Computed values

According to DFT (PBEsol), polar orthorhombic (Pca21) HfO2 with Gd on 6.25% of the cation sites, Ce on 3.12% of the cation sites and compensating vacancies on 1.56% of the O sites (stress-free, one quasi-random Hf29Gd2CeO63 cell, single domain, axis 1 the long one and 3 along the polarization as counted from fluorite) (remark: not checked against measurements) has a d33 of -2.1 pm/V, a d31 of -1.8 pm/V, a d32 of -2.2 pm/V, a d15 of -1.8 pm/V, a d24 of 8.1 pm/V and a film piezoelectric modulus d33,f under substrate clamping, along c of -3.47 pm/V.
According to r2SCAN meta-GGA, the polar o-phase of Hf0.5Zr0.5O2 (Pca2_1) with Si substituting 3.12% of the cations and 1.56% of the O sites left vacant without charge compensation (σ = 0, Zr16Hf15SiO63 SQS (one configuration), monodomain, direction 1 = longest axis, direction 3 = +P defined from the fluorite structure) (remark: not checked against measurements) has a d33 of -1.1 pm/V, a d31 of -4.0 pm/V, a d32 of -2.7 pm/V, a d15 of -3.4 pm/V, a d24 of 7.9 pm/V and a film piezoelectric modulus d33,f under substrate clamping, along c of -3.04 pm/V.
According to r2SCAN meta-GGA, (Ca, Zr)-codoped w-GaN with Ca on 25% and Zr on 25% of cation sites (fully relaxed, single Ga24Ca12Zr12N48 SQS, single domain) (remark: the same calculation in r2SCAN+rVV10 missed its lab check) has a d33 of 28.8 pm/V, a d31 of -10.7 pm/V, a d15 of -3.9 pm/V and a film piezoelectric modulus d33,f under substrate clamping, along c of 13.68 pm/V.
According to DFT-LDA, polar orthorhombic (space group No. 29) Hf0.5Zr0.5O2 co-substituted with Y (6.25% of cation sites) and Ge (3.12% of cation sites) plus compensating O-site vacancies (1.56% of O sites) (σ = 0, Zr15Hf14Y2GeO63 SQS (one configuration), monodomain, direction 1 = longest axis, direction 3 = +P defined from the fluorite structure) (remark: not checked against measurements; functionals disagree widely) has a d33 of -2.5 pm/V and a film piezoelectric modulus d33,f under substrate clamping, along c of -3.42 pm/V.
According to r2SCAN meta-GGA, (B, Gd)-codoped w-AlN with B on 16.7% and Gd on 16.7% of cation sites (fully relaxed, single Al32B8Gd8N48 SQS, single domain) (remark: the same calculation in r2SCAN+rVV10 missed its lab check) has a d33 of 8.6 pm/V, a d31 of -3.9 pm/V, a d15 of -4.0 pm/V and a film piezoelectric modulus d33,f under substrate clamping, along c of 5.43 pm/V.
At the r2SCAN meta-GGA level, polar orthorhombic (space group No. 29) Hf0.5Zr0.5O2 co-substituted with La (3.12% of cation sites) and Y (3.12% of cation sites) plus compensating O-site vacancies (1.56% of O sites) (σ = 0, Hf15Zr15LaYO63 SQS (one configuration), monodomain, direction 1 = longest axis, direction 3 = +P defined from the fluorite structure) (remark: not checked against measurements) shows a d33 of -2.0 pm/V, a d31 of -3.0 pm/V, a d32 of -2.9 pm/V, a d15 of -3.4 pm/V, a d24 of 7.2 pm/V and a film piezoelectric modulus d33,f under substrate clamping, along c of -3.83 pm/V.
At the HSE06 hybrid DFT level, (Li, Y)-codoped w-ZnO with Li on 16.7% and Y on 16.7% of cation sites (fully relaxed, single Zn32Li8Y8O48 SQS, single domain) (remark: the same calculation in r2SCAN+rVV10 missed its lab check) shows a d33 of 19.2 pm/V, a d31 of -7.9 pm/V, a d15 of -8.6 pm/V and a film piezoelectric modulus d33,f under substrate clamping, along c of 10.57 pm/V.
At the HSE06 hybrid DFT level, wurtzite Al0.75Sc0.25N doped with 4.17% B on the cation sites (fully relaxed, single Al34Sc12B2N48 SQS, single domain) (remark: the same calculation in r2SCAN+rVV10 missed its lab check) shows a d33 of 15.0 pm/V, a d31 of -5.5 pm/V, a d15 of -1.9 pm/V and a film piezoelectric modulus d33,f under substrate clamping, along c of 9.13 pm/V.
According to r²SCAN+rVV10, polar orthorhombic (Pca21) ZrO2 with La on 6.25% of the cation sites and compensating vacancies on 1.56% of the O sites, with the dopants filling adjacent cation planes in turn, normal to the polar phase's b axis (stress-free, Zr30La2O63 cell, single domain, axis 1 the long one and 3 along the polarization as counted from fluorite) (remark: not checked against measurements) has a d33 of -3.5 pm/V, a d31 of -3.4 pm/V, a d32 of -2.5 pm/V, a d15 of -4.9 pm/V, a d24 of 8.5 pm/V and a film piezoelectric modulus d33,f under substrate clamping, along c of -5.35 pm/V.
According to DFT-LDA, the polar Pca2₁ phase of HfO2 with 9.38 cat.% Ba and compensating vacancies on 4.69% of O sites (σ = 0, Hf29Ba3O61 SQS (one configuration), monodomain, direction 1 = longest axis, direction 3 = +P defined from the fluorite structure) (remark: not checked against measurements; a more distorted form of the stress-free polar phase is lower) has a d33 of -3.8 pm/V, a d31 of -1.2 pm/V, a d32 of -3.4 pm/V, a d15 of -1.6 pm/V, a d24 of 4.9 pm/V and a film piezoelectric modulus d33,f under substrate clamping, along c of -5.38 pm/V.
According to DFT (PBEsol), the polar Pca2₁ phase of ZrO2 with 6.25 cat.% Al and compensating vacancies on 1.56% of O sites (σ = 0, Zr30Al2O63 SQS (one configuration), monodomain, direction 1 = longest axis, direction 3 = +P defined from the fluorite structure) (remark: not checked against measurements; functionals disagree widely) has a d33 of -2.8 pm/V and a film piezoelectric modulus d33,f under substrate clamping, along c of -5.15 pm/V.
At the r²SCAN+rVV10 level, (Zn, Zr)-codoped w-Al0.75Sc0.25N with Zn on 8.33% and Zr on 8.33% of cation sites (fully relaxed, single Al28Sc12Zr4Zn4N48 SQS, single domain) (remark: this method missed its lab check) shows a d33 of 24.0 pm/V, a d31 of -8.8 pm/V, a d15 of -3.1 pm/V and a film piezoelectric modulus d33,f under substrate clamping, along c of 12.61 pm/V.
At the r²SCAN+rVV10 level, (Li, Ti)-codoped w-AlN with Li on 4.17% and Ti on 8.33% of cation sites (fully relaxed, single Al42Ti4Li2N48 SQS, single domain) (remark: this method missed its lab check) shows a d33 of 6.9 pm/V, a d31 of -2.7 pm/V, a d15 of -2.4 pm/V and a film piezoelectric modulus d33,f under substrate clamping, along c of 5.05 pm/V.
According to r²SCAN+rVV10, polar orthorhombic (Pca21) ZrO2 with Te on 12.5% of the cation sites (σ = 0, Zr28Te4O64 SQS (one configuration), monodomain, direction 1 = longest axis, direction 3 = +P defined from the fluorite structure) (remark: not checked against measurements) has a d33 of -0.8 pm/V, a d31 of -3.5 pm/V, a d32 of -1.8 pm/V, a d15 of -5.5 pm/V, a d24 of 8.8 pm/V and a film piezoelectric modulus d33,f under substrate clamping, along c of -2.55 pm/V.
At the DFT-LDA level, (Zn, Ti)-codoped w-AlN with Zn on 8.33% and Ti on 8.33% of cation sites (fully relaxed, single Al40Zn4Ti4N48 SQS, single domain) (remark: the same calculation in r2SCAN+rVV10 missed its lab check) shows a d33 of 8.6 pm/V, a d31 of -3.3 pm/V, a d15 of -3.0 pm/V and a film piezoelectric modulus d33,f under substrate clamping, along c of 6.03 pm/V.
According to DFT-LDA, wurtzite Ga0.75Sc0.25N doped with 16.7% Y on the cation sites (fully relaxed, single Ga28Sc12Y8N48 SQS, single domain) (remark: the same calculation in r2SCAN+rVV10 missed its lab check) has a d33 of 28.2 pm/V, a d31 of -10.8 pm/V, a d15 of -4.3 pm/V and a film piezoelectric modulus d33,f under substrate clamping, along c of 13.39 pm/V.
According to DFT (PBEsol), (Li, Al)-codoped w-ZnO with Li on 25% and Al on 25% of cation sites (fully relaxed, single Zn24Li12Al12O48 SQS, single domain) (remark: the same calculation in r2SCAN+rVV10 missed its lab check) has a d33 of 12.9 pm/V, a d31 of -6.0 pm/V, a d15 of -11.8 pm/V and a film piezoelectric modulus d33,f under substrate clamping, along c of 7.57 pm/V.
At the r2SCAN meta-GGA level, (Sr, Zr)-codoped w-AlN with Sr on 12.5% and Zr on 12.5% of cation sites (fully relaxed, single Al36Sr6Zr6N48 SQS, single domain) (remark: the same calculation in r2SCAN+rVV10 missed its lab check) shows a d33 of 8.0 pm/V, a d31 of -3.6 pm/V, a d15 of -4.2 pm/V and a film piezoelectric modulus d33,f under substrate clamping, along c of 5.06 pm/V.
At the DFT-LDA level, the polar Pca2₁ phase of ZrO2 with 6.25 cat.% Be and compensating vacancies on 3.12% of O sites (σ = 0, Zr30Be2O62 SQS (one configuration), monodomain, direction 1 = longest axis, direction 3 = +P defined from the fluorite structure) (remark: not checked against measurements) shows a d33 of -2.1 pm/V, a d31 of -0.3 pm/V, a d32 of -2.5 pm/V, a d15 of -1.1 pm/V, a d24 of 8.9 pm/V and a film piezoelectric modulus d33,f under substrate clamping, along c of -3.04 pm/V.
At the DFT-LDA level, polar orthorhombic (space group No. 29) ZrO2 co-substituted with Al (3.12% of cation sites) and Y (3.12% of cation sites) plus compensating O-site vacancies (1.56% of O sites) (σ = 0, Zr30AlYO63 SQS (one configuration), monodomain, direction 1 = longest axis, direction 3 = +P defined from the fluorite structure) (remark: not checked against measurements) shows a d33 of -3.6 pm/V, a d31 of -0.8 pm/V, a d32 of -2.8 pm/V, a d15 of -1.3 pm/V, a d24 of 11.4 pm/V and a film piezoelectric modulus d33,f under substrate clamping, along c of -4.81 pm/V.
At the r²SCAN+rVV10 level, wurtzite-type Al0.75Sc0.25N substituted with magnesium on 12.5% of the cation sites and compensating nitrogen vacancies on 4.17% of the nitrogen sites (fully relaxed, single Al30Sc12Mg6N46 SQS, single domain) (remark: this method missed its lab check) shows a d33 of 24.4 pm/V, a d31 of -8.5 pm/V, a d15 of -2.5 pm/V and a film piezoelectric modulus d33,f under substrate clamping, along c of 13.80 pm/V.
At the DFT-LDA level, (Zn, Si)-codoped w-GaN with Zn on 25% and Si on 25% of cation sites (fully relaxed, single Ga24Zn12Si12N48 SQS, single domain) (remark: the same calculation in r2SCAN+rVV10 missed its lab check) shows a d33 of 2.8 pm/V, a d31 of -1.5 pm/V, a d15 of -3.3 pm/V and a film piezoelectric modulus d33,f under substrate clamping, along c of 2.06 pm/V.
At the r2SCAN meta-GGA level, wurtzite Al0.83Sc0.17N doped with 8.33% La on the cation sites (fully relaxed, single Al36Sc8La4N48 SQS, single domain) (remark: the same calculation in r2SCAN+rVV10 missed its lab check) shows a d33 of 11.8 pm/V, a d31 of -4.6 pm/V, a d15 of -4.8 pm/V and a film piezoelectric modulus d33,f under substrate clamping, along c of 7.75 pm/V.
According to r²SCAN+rVV10, Hf0.5Zr0.5O2:(Nb,N) in the polar Pca2₁ phase, 12.5% cation-site Nb and 6.25% anion-site N (σ = 0, Hf14Zr14Nb4O60N4 SQS (one configuration), monodomain, direction 1 = longest axis, direction 3 = +P defined from the fluorite structure) (remark: not checked against measurements) has a d33 of -1.5 pm/V, a d31 of -3.9 pm/V, a d32 of -2.7 pm/V, a d15 of -4.0 pm/V, a d24 of 8.5 pm/V and a film piezoelectric modulus d33,f under substrate clamping, along c of -3.46 pm/V.